With PET-OMat-S (machine-learned potential), we obtain for the point defect Mo_Ge in GeBi4Te7 [P-3m1, #164] (1-in-4 replacement) (remark: doubtful: it includes the strain energy of another functional's geometry) a substitution energy of 1.2 eV. Calculations on Zn substituting for Si in 2H-SiC [P63mc] (1 in 18) with DFT-HSE06 (remark: doubtful: it includes the strain energy of another functional's geometry) yield a substitution energy of 5.4 eV. Calculations on Co substituting for Ge in Cu2ZnGeTe4 [I-42m] (1 in 4) with SevenNet-l3i5 (machine-learned potential) yield a substitution energy of 1.1 eV. Calculations on the point defect Mn_Fe in Zr3FeSi3 [C2/m, #12] (1-in-6 replacement) with DFT-PBEsol yield a substitution energy of 0.3 eV.